Calculated properties

We ran RPBE + transition-state theory with r²SCAN vibrations on TiSi$_{2}$ (titanium silicide) (Fddd, No. 70) (0.2 at.% excess Ti, with a the shortest axis and c the longest) (remark: the same calculation in r2SCAN missed its lab check on diffusion in compounds; leaves out a mechanism that could be faster; a lower path may exist) and found that its Arrhenius activation energy at 300 °C of the net-transport (not tracer) diffusivity of Ti (along b) is 3.24 eV, its log10 of the net-transport (not tracer) diffusivity of Ti in cm²/s at 100 °C (along b) is -44.8, its log10 of the net-transport (not tracer) diffusivity of Ti in cm²/s at 300 °C (along b) is -29.6 and its log10 of the net-transport (not tracer) diffusivity of Ti in cm²/s at 400 °C (along b) is -25.3.